Computed values

## SiO$_2$(101) (α-cristobalite, 4.9 single silanols/nm²), band of the Si-O stretch of OH bonded to Si (2 modes per cell) at the reacting site before the step Hf-O-H* + SiH(NMe2)3 → Hf-O-SiH(NMe2)2* + HNMe2 (earlier: HfCl4 binds at O-H and loses Cl as HCl, then H2O replaces the grafted group's Cl with OH, releasing HCl (three times)), 1.6 nm² per periodic cell
PBEsol results
remark: not checked against measurements
IR intensity per cell with the field normal to the surface: 67 km/mol

## β-Si$_3$N$_4$(0001) (NH$_2$: 6.0 nm⁻², NH: 6.0 nm⁻²), band of the antisymmetric N-H stretch of hydrogen-bonded NH2 bonded to Si (one mode per cell) at the reacting site after the step Ru(chd)(CO)3 → Ru(chd)(CO)2* + CO (chd = 1,3-cyclohexadiene), 1.5 nm² per periodic cell
r2SCAN+rVV10 results
remark: not checked against measurements; the product may have lower forms
IR intensity per cell with the field normal to the surface: 32 km/mol

## Si(100)-(2×1), with one OH and one H on each dimer, and every OH on the same side of the row, band of the Si-O stretch of O bonded to Hf and Si (mixed with the symmetric Hf-O stretch of O bonded to Hf and Si; the higher in wavenumber of 2 such; one mode per cell) at the reacting site after the step O-H* + O-HfCl3* → (O)2HfCl2* + HCl (earlier: HfCl4 binds at O-H and loses Cl as HCl), 1.2 nm² cell
PBEsol results
remark: not checked against measurements; the product may have lower forms; rough, from few k-points
infrared intensity per cell, sum of the two in-plane polarizations: 240 km/mol

## uncovered (0001) face of ruthenium, band of the skeletal bend at N bonded to two C and two Ru (mixed with the rock of CH3 bonded to N; symmetric Ru-N stretch of N bonded to two C and two Ru; the highest in wavenumber of 3 such; one mode per cell) at the reacting site before the step NMe2* → MeN=CH2* + H* (earlier: NMe2 is adsorbed alone), 1.0 nm² per periodic cell
rev-vdW-DF2 results
remark: not checked against measurements
IR intensity per cell with the field normal to the surface: 0.1 km/mol